DFT results

[HSE06] m-hafnium dioxide, hydrogen at an interstitial site next to nitrogen at an interstitial site, in its lowest form at each charge (remark: the pair may not be bound; the supercell may bias an open shell's anisotropy; not checked against measurements): biaxial strain coefficient of the formation energy ((001) plane, tensile strain positive) in charge state +3, Fermi energy at the valence-band maximum = -100 meV/%, dE_f/dε (uniaxial stress ∥ [100], tensile ε > 0, q = +3, EF = E_VBM) = 14 meV/%